With a collision-limit estimate on ωB97M(2)//PBE0-D3(BJ) with Lindemann falloff, we obtain for the gas-phase reaction Al(C2H5)F2 → AlF2 + C2H5 (remark: not checked against measurements) a log10 of an upper bound on the rate constant in s⁻¹ (300 °C, in 100 Pa of N2) of -11.0.

Calculations on the gas-phase reaction Al(N(CH3)2)Br2 → Al(CH3NCH2)Br2 + H with a collision-limit estimate on ωB97M-V//PBE0-D3(BJ) with Lindemann falloff (remark: not checked against measurements) yield a log10 of an upper bound on the rate constant in s⁻¹ (300 °C, in 100 Pa of N2) of -17.1.

Calculations on the gas-phase reaction Sc(acac)3 → Sc(CH3C(O)CHC(CH2)O)(acac) + Hacac (Hacac: acetylacetone (enol), acac: acetylacetonate) with transition-state theory on PBE0-D3(BJ)//ωB97M-V with Lindemann falloff (remark: the same calculation in ωB97M-V missed its lab check on main-group rates; the saddle lies below the separated products) yield a log10 of an upper bound on the rate constant in s⁻¹ (300 °C, in 100 Pa of N2) of -5.3.

Calculations on the gas-phase reaction Ru(EtCp)(dmpd) → Ru(dmpd) + EtCp (dmpd: 2,4-dimethylpentadienyl) with a collision-limit estimate on CCSD(T)//PBE0-D3(BJ) with Lindemann falloff (remark: not checked against measurements) yield a log10 of an upper bound on the rate constant in s⁻¹ (300 °C, in 100 Pa of N2) of -27.5.

With transition-state theory on ωB97M(2)//PBE0-D3(BJ) with Lindemann falloff, we obtain for the gas-phase reaction Pt(CH2CHCH2)2 → Pt + CH2CHCH2CH2CHCH2 (remark: the same calculation in ωB97M-V missed its lab check on main-group rates; the saddle lies below the separated products; spin-orbit coupling is treated only roughly; a ground state's spin is unsure; the products need a change of spin) a log10 of an upper bound on the rate constant in s⁻¹ (300 °C, in 100 Pa of N2) of -16.8.

Calculations on the gas-phase reaction CH3NH2 → CH3 + NH2 with a collision-limit estimate on CCSD(T)//PBE0-D3(BJ) with Lindemann falloff (remark: not checked against measurements) yield a log10 of an upper bound on the rate constant in s⁻¹ (300 °C, in 100 Pa of N2) of -15.9.

Calculations on the gas-phase reaction cyclo[C(C(CH2)(CH3))CHCHC(CH3)CHCH] → cyclo[C(C(CH2)2)CHCHC(CH3)CHCH] + H with a collision-limit estimate on ωB97M-V//PBE0-D3(BJ) with Lindemann falloff (remark: not checked against measurements) yield a log10 of an upper bound on the rate constant in s⁻¹ (300 °C, in 100 Pa of N2) of -17.0.

With a collision-limit estimate on CCSD(T)//PBE0-D3(BJ) with Lindemann falloff, we obtain for the gas-phase reaction NH2CH2CH2NH2 → 2 CH2NH2 (remark: not checked against measurements) a log10 of an upper bound on the rate constant in s⁻¹ (300 °C, in 100 Pa of N2) of -9.6.

Calculations on the gas-phase reaction RuH2(PF3)4 → RuH2(PF3)3 + PF3 with a collision-limit estimate on r²SCAN-D4//PBE0-D3(BJ) with Lindemann falloff (remark: not checked against measurements) yield a log10 of an upper bound on the rate constant in s⁻¹ (300 °C, in 100 Pa of N2) of 1.5.

Calculations on the gas-phase reaction Al(hfac)I2 → Al(hfac)I + I (hfac: hexafluoroacetylacetonate) with a collision-limit estimate on CCSD(T)//PBE0-D3(BJ) with Lindemann falloff (remark: not checked against measurements) yield a log10 of an upper bound on the rate constant in s⁻¹ (300 °C, in 100 Pa of N2) of -8.3.

Calculations on the gas-phase reaction Al(N(CH3)2)Br2 → Al(N(CH3)2)Br + Br with a collision-limit estimate on PBE0-D3(BJ) with Lindemann falloff (remark: not checked against measurements) yield a log10 of an upper bound on the rate constant in s⁻¹ (300 °C, in 100 Pa of N2) of -20.4.

With a collision-limit estimate on CCSD(T)//PBE0-D3(BJ) with Lindemann falloff, we obtain for the gas-phase reaction CH3C(O)CHO → OCHCO + CH3 (remark: not checked against measurements) a log10 of an upper bound on the rate constant in s⁻¹ (300 °C, in 100 Pa of N2) of -13.3.

Calculations on the gas-phase reaction AlH2(N(CH3)2) → AlH2 + N(CH3)2 with a collision-limit estimate on r²SCAN-D4//PBE0-D3(BJ) with Lindemann falloff (remark: not checked against measurements) yield a log10 of an upper bound on the rate constant in s⁻¹ (300 °C, in 100 Pa of N2) of -14.6.

With a collision-limit estimate on ωB97M-V//PBE0-D3(BJ) with Lindemann falloff, we obtain for the gas-phase reaction MoHCp(CO)3 → MoCp(CO)3 + H (remark: not checked against measurements) a log10 of an upper bound on the rate constant in s⁻¹ (300 °C, in 100 Pa of N2) of -9.4.

With a collision-limit estimate on ωB97M-V//PBE0-D3(BJ) with Lindemann falloff, we obtain for the gas-phase reaction Sc(Me-amd)3 → Sc(CH3NC(CH3)NCH2)(Me-amd)2 + H (Me-amd: N,N'-dimethylacetamidinate) (remark: not checked against measurements) a log10 of an upper bound on the rate constant in s⁻¹ (300 °C, in 100 Pa of N2) of -16.3.

Calculations on the gas-phase reaction CH3CH(CH3)NCH2 → CH3CHCH3 + CH2N with a collision-limit estimate on ωB97M-V//PBE0-D3(BJ) with Lindemann falloff (remark: not checked against measurements) yield a log10 of an upper bound on the rate constant in s⁻¹ (300 °C, in 100 Pa of N2) of -7.8.

With a collision-limit estimate on PBE0-D3(BJ) with Lindemann falloff, we obtain for the gas-phase reaction Si(CH3)3(OCH(CH2N(CH3)2)(CH3)) → Si(CH3)3(OCH(CH2NCH3)(CH3)) + CH3 (remark: not checked against measurements) a log10 of an upper bound on the rate constant in s⁻¹ (300 °C, in 100 Pa of N2) of -8.6.

Calculations on the gas-phase reaction CH3F → CH3 + F with a collision-limit estimate on PBE0-D3(BJ) with Lindemann falloff (remark: not checked against measurements) yield a log10 of an upper bound on the rate constant in s⁻¹ (300 °C, in 100 Pa of N2) of -27.5.

Calculations on the gas-phase reaction CH3CHCO → CH3CH + CO with a collision-limit estimate on r²SCAN-D4//PBE0-D3(BJ) with Lindemann falloff (remark: not checked against measurements; the products need a change of spin) yield a log10 of an upper bound on the rate constant in s⁻¹ (300 °C, in 100 Pa of N2) of -11.4.

Calculations on the gas-phase reaction Ru(hfac)2(CO)2 → Ru(hfac)(CO)2 + hfac (hfac: hexafluoroacetylacetonate) with a collision-limit estimate on ωB97M(2)//PBE0-D3(BJ) with Lindemann falloff (remark: not checked against measurements) yield a log10 of an upper bound on the rate constant in s⁻¹ (300 °C, in 100 Pa of N2) of -10.7.

With a collision-limit estimate on r²SCAN-D4//PBE0-D3(BJ) with Lindemann falloff, we obtain for the gas-phase reaction Al(CH3CH(CH2)CH3)2(acac) → Al(CH3CH(CH2)CH3)2 + acac (acac: acetylacetonate) (remark: not checked against measurements) a log10 of an upper bound on the rate constant in s⁻¹ (300 °C, in 100 Pa of N2) of -29.1.

With a collision-limit estimate on ωB97M-V//PBE0-D3(BJ) with Lindemann falloff, we obtain for the gas-phase reaction Mo(PhEt)2 → Mo(PhEt) + PhEt (PhEt: ethylbenzene) (remark: not checked against measurements; unsure, as CCSD(T) disagrees) a log10 of an upper bound on the rate constant in s⁻¹ (300 °C, in 100 Pa of N2) of -10.2.

With a collision-limit estimate on PBE0-D3(BJ) with Lindemann falloff, we obtain for the gas-phase reaction Al(EtCp)(CH3)2 → Al(EtCp)(CH3) + CH3 (remark: not checked against measurements) a log10 of an upper bound on the rate constant in s⁻¹ (300 °C, in 100 Pa of N2) of -10.0.

With a collision-limit estimate on ωB97M(2)//PBE0-D3(BJ) with Lindemann falloff, we obtain for the gas-phase reaction ZrCpCl3 → ZrCl3 + Cp (remark: not checked against measurements) a log10 of an upper bound on the rate constant in s⁻¹ (300 °C, in 100 Pa of N2) of -19.5.